PuOF (P4/nmm) by HSE06 => electronic permittivity 3.73, refractive index 1.93, birefringence 0.116, reflectance below the gap 0.101, electronic polarisability 5.15 Å³ per formula unit